Calculated properties

InGaZnO₄ in a low-density amorphous state at 5.24 g/cm³, Zn atom (bonded to 3 O and 1 H; to 4 O without the defect; 1.91 Å from the defect) at an O vacancy holding two H (charge 0; as two H on metals; the missing O was bonded to 2 Ga and 1 Zn; nearest metals Ga at 1.9 Å, Zn at 2.1 Å, Ga at 2.2 Å, In at 3.4 Å and Ga at 3.7 Å); r²SCAN (remark: not checked against measurements; a learned potential made the glass; with the core hole its sign may differ); initial-state Zn 1s binding-energy shift (relative to its element's mean in the defect-free film): 0.42 eV; initial-state Zn 1s binding-energy shift (relative to the same atom without the defect): 0.61 eV
amorphous In-Ga-Zn-O (In:Ga:Zn = 2:3:1), Zn atom (bonded to 4 O; 3.73 Å from the defect) at interstitial H (charge -1; as a hydroxyl; nearest metals Ga at 2.3 Å, Ga at 2.4 Å, Ga at 2.5 Å, In at 2.5 Å and In at 2.8 Å); r²SCAN (remark: not checked against measurements; a learned potential made the glass; it may ionize in a larger cell; metals trap two of the electrons, and in HSE06 such forms are almost never as stable as charge +1; without the cell's charged background, about 0.2 eV higher per unit of positive charge; with the core hole its sign may differ); initial-state Zn 1s binding-energy shift (relative to its element's mean in the defect-free film): -0.13 eV; initial-state Zn 1s binding-energy shift (relative to the same atom without the defect): -0.05 eV
amorphous In-Ga-Zn oxide (In:Ga:Zn = 1:2:1), Zn atom (neighbours O at 1.91, 1.94, 2.06 and 2.10 Å; nearest metal Zn at 2.77 Å; 3.77 Å from the defect) at interstitial H (charge +1; as a hydroxyl; nearest metals Ga at 2.5 Å, Ga at 2.5 Å, In at 2.6 Å, Ga at 2.9 Å and Ga at 3.3 Å); r²SCAN (remark: not checked against measurements; a learned potential made the glass; without the cell's charged background, about 0.2 eV higher per unit of positive charge; with the core hole its sign may differ); initial-state Zn 1s binding-energy shift (relative to its element's mean in the defect-free film): 0.50 eV; initial-state Zn 1s binding-energy shift (relative to the same atom without the defect): 0.36 eV
amorphous In-Zn mixed oxide with a molar In-to-Zn ratio of 1:3, Zn atom (bonded to 4 O; to 5 O without the defect; 3.93 Å from the defect) at an O vacancy holding one H (charge -1; as H on metal; the missing O was bonded to 1 In and 3 Zn; nearest metals In at 1.4 Å, Zn at 1.8 Å, Zn at 2.1 Å, Zn at 2.7 Å and Zn at 3.3 Å); r²SCAN (remark: not checked against measurements; a learned potential made the glass; it may ionize in a larger cell; metals trap two of the electrons, and in HSE06 such forms are almost never as stable as charge +1; without the cell's charged background, about 0.2 eV higher per unit of positive charge; with the core hole its sign may differ); initial-state Zn 1s binding-energy shift (relative to its element's mean in the defect-free film): 0.11 eV; initial-state Zn 1s binding-energy shift (relative to the same atom without the defect): -0.22 eV
amorphous Ga-Zn mixed oxide with a molar Ga-to-Zn ratio of 1:5, Zn atom (bonded to 4 O; 2.12 Å from the defect) at an O vacancy (charge +2; the missing O was bonded to 1 Ga and 3 Zn; nearest metals Zn at 2.1 Å, Zn at 2.2 Å, Zn at 2.3 Å, Ga at 2.4 Å and Zn at 3.5 Å); r²SCAN (remark: not checked against measurements; a learned potential made the glass; includes a lasting rearrangement of the glass; without the cell's charged background, about 0.2 eV higher per unit of positive charge; with the core hole its sign may differ); initial-state Zn 1s binding-energy shift (relative to its element's mean in the defect-free film): 0.63 eV; initial-state Zn 1s binding-energy shift (relative to the same atom without the defect): 0.60 eV
amorphous In-Ga-Zn-O (In:Ga:Zn = 2:1:3), Zn atom (bonded to 3 O; to 4 O without the defect; 1.68 Å from the defect) at an O vacancy (charge 0; the missing O was bonded to 2 In and 1 Zn; nearest metals Zn at 1.7 Å, In at 1.9 Å, In at 2.1 Å, In at 3.3 Å and Zn at 3.5 Å); r²SCAN (remark: not checked against measurements; a learned potential made the glass; it may ionize in a larger cell; with the core hole its sign may differ); initial-state Zn 1s binding-energy shift (relative to its element's mean in the defect-free film): 0.76 eV; initial-state Zn 1s binding-energy shift (relative to the same atom without the defect): 0.84 eV
amorphous In-Ga-Zn-O (In:Ga:Zn = 1:3:2), Zn atom (with a share of the trapped electrons; neighbours O at 1.95, 2.08 and 2.08 Å; nearest metal Ga at 2.38 Å; 2.48 Å from the defect) at interstitial H (charge -1; as a hydroxyl; nearest metals Zn at 2.4 Å, Zn at 2.5 Å, Ga at 2.5 Å, Zn at 2.8 Å and In at 3.1 Å); r²SCAN (remark: not checked against measurements; a learned potential made the glass; metals trap two of the electrons, and in HSE06 such forms are almost never as stable as charge +1; includes a lasting rearrangement of the glass; without the cell's charged background, about 0.2 eV higher per unit of positive charge; with the core hole its sign may differ); initial-state Zn 1s binding-energy shift (relative to its element's mean in the defect-free film): 0.81 eV; initial-state Zn 1s binding-energy shift (relative to the same atom without the defect): 0.44 eV
amorphous In-Ga-Zn-O (In:Ga:Zn = 1:1:4), Zn atom (bonded to 4 O; 3.32 Å from the defect) at an O vacancy (charge +2; the missing O was bonded to 4 Zn; nearest metals Zn at 2.0 Å, Zn at 2.1 Å, Zn at 2.2 Å, Zn at 2.8 Å and Zn at 3.3 Å); r²SCAN (remark: not checked against measurements; a learned potential made the glass; without the cell's charged background, about 0.2 eV higher per unit of positive charge; with the core hole its sign may differ); initial-state Zn 1s binding-energy shift (relative to its element's mean in the defect-free film): 0.50 eV; initial-state Zn 1s binding-energy shift (relative to the same atom without the defect): 0.24 eV
amorphous Ga-Zn mixed oxide with a molar Ga-to-Zn ratio of 1:2, Zn atom (neighbours O at 1.86, 1.92 and 1.95 Å; nearest metal Zn at 2.73 Å; 2.51 Å from the defect) at an O vacancy (charge +2; the missing O was bonded to 4 Zn; nearest metals Zn at 2.1 Å, Zn at 2.4 Å, Zn at 2.5 Å, Zn at 2.9 Å and Ga at 3.0 Å); r²SCAN (remark: not checked against measurements; a learned potential made the glass; includes a lasting rearrangement of the glass; without the cell's charged background, about 0.2 eV higher per unit of positive charge; with the core hole its sign may differ); initial-state Zn 1s binding-energy shift (relative to its element's mean in the defect-free film): 0.84 eV; initial-state Zn 1s binding-energy shift (relative to the same atom without the defect): 0.89 eV
amorphous In-Ga-Zn-O (In:Ga:Zn = 5:1:6), Zn atom (bonded to 4 O; 3.84 Å from the defect) at an O vacancy holding one H (charge +1; as H on metal; the missing O was bonded to 3 In; nearest metals In at 2.1 Å, In at 2.3 Å, In at 2.6 Å, In at 2.9 Å and In at 3.3 Å); r²SCAN (remark: not checked against measurements; a learned potential made the glass; without the cell's charged background, about 0.2 eV higher per unit of positive charge; with the core hole its sign may differ); initial-state Zn 1s binding-energy shift (relative to its element's mean in the defect-free film): 0.03 eV; initial-state Zn 1s binding-energy shift (relative to the same atom without the defect): 0.00 eV
amorphous In-Zn mixed oxide with a molar In-to-Zn ratio of 1:5, Zn atom (bonded to 4 O; 3.43 Å from the defect) (the higher in shift of 2 such) at an O vacancy holding two H (charge 0; as two H on metals; the missing O was bonded to 3 In; nearest metals In at 2.0 Å, In at 2.3 Å, In at 2.8 Å, Zn at 3.5 Å and Zn at 3.6 Å); r²SCAN (remark: not checked against measurements; a learned potential made the glass; with the core hole its sign may differ); initial-state Zn 1s binding-energy shift (relative to its element's mean in the defect-free film): 0.27 eV; initial-state Zn 1s binding-energy shift (relative to the same atom without the defect): -0.11 eV
amorphous In-Ga-Zn oxide (In:Ga:Zn = 1:3:6), Zn atom (with a share of the trapped electrons; neighbours O at 2.02, 2.03 and 2.22 Å; nearest metal Zn at 2.36 Å; 3.41 Å from the defect) at interstitial H (charge -1; as a hydroxyl; nearest metals Zn at 2.5 Å, Zn at 2.5 Å, Zn at 2.6 Å, Zn at 2.8 Å and Zn at 3.0 Å); r²SCAN (remark: not checked against measurements; a learned potential made the glass; it may ionize in a larger cell; metals trap two of the electrons, and in HSE06 such forms are almost never as stable as charge +1; without the cell's charged background, about 0.2 eV higher per unit of positive charge; with the core hole its sign may differ); initial-state Zn 1s binding-energy shift (relative to its element's mean in the defect-free film): 0.14 eV; initial-state Zn 1s binding-energy shift (relative to the same atom without the defect): -0.14 eV
amorphous In-Ga-Zn oxide (In:Ga:Zn = 2:2:1), Zn atom (bonded to 4 O; 2.55 Å from the defect) at interstitial H (charge -1; as a hydroxyl; nearest metals Zn at 2.4 Å, Zn at 2.5 Å, In at 2.8 Å, In at 2.9 Å and In at 2.9 Å); r²SCAN (remark: not checked against measurements; a learned potential made the glass; metals trap two of the electrons, and in HSE06 such forms are almost never as stable as charge +1; includes a lasting rearrangement of the glass; without the cell's charged background, about 0.2 eV higher per unit of positive charge; with the core hole its sign may differ); initial-state Zn 1s binding-energy shift (relative to its element's mean in the defect-free film): -0.16 eV; initial-state Zn 1s binding-energy shift (relative to the same atom without the defect): -0.06 eV
amorphous In-Ga-Zn-O (In:Ga:Zn = 3:1:2), Zn atom (bonded to 5 O; to 4 O without the defect; 2.20 Å from the defect) at interstitial H (charge -1; as a hydroxyl; nearest metals Zn at 2.2 Å, In at 2.5 Å, In at 2.7 Å, Ga at 3.3 Å and Ga at 3.3 Å); r²SCAN (remark: not checked against measurements; a learned potential made the glass; the structure isn't a minimum in HSE06; it may ionize in a larger cell; metals trap two of the electrons, and in HSE06 such forms are almost never as stable as charge +1; includes a lasting rearrangement of the glass; without the cell's charged background, about 0.2 eV higher per unit of positive charge; with the core hole its sign may differ); initial-state Zn 1s binding-energy shift (relative to its element's mean in the defect-free film): 0.05 eV; initial-state Zn 1s binding-energy shift (relative to the same atom without the defect): 0.36 eV
amorphous In-Ga-Zn-O (In:Ga:Zn = 1:1:2), Zn atom (bonded to 5 O; to 4 O without the defect; 2.60 Å from the defect) at interstitial H (charge +1; as a hydroxyl; nearest metals Zn at 2.5 Å, Zn at 2.6 Å, In at 2.8 Å, Zn at 2.8 Å and Zn at 2.9 Å); r²SCAN (remark: not checked against measurements; a learned potential made the glass; without the cell's charged background, about 0.2 eV higher per unit of positive charge; with the core hole its sign may differ); initial-state Zn 1s binding-energy shift (relative to its element's mean in the defect-free film): 0.54 eV; initial-state Zn 1s binding-energy shift (relative to the same atom without the defect): 0.35 eV
amorphous In-Zn mixed oxide with a molar In-to-Zn ratio of 1:1, Zn atom (bonded to 5 O; 3.81 Å from the defect) at an O vacancy holding one H (charge +1; as H on metal; the missing O was bonded to 3 In and 1 Zn; nearest metals Zn at 1.9 Å, In at 2.2 Å, In at 2.6 Å, In at 2.7 Å and Zn at 2.7 Å); r²SCAN (remark: not checked against measurements; a learned potential made the glass; without the cell's charged background, about 0.2 eV higher per unit of positive charge; with the core hole its sign may differ); initial-state Zn 1s binding-energy shift (relative to its element's mean in the defect-free film): 0.18 eV; initial-state Zn 1s binding-energy shift (relative to the same atom without the defect): 0.16 eV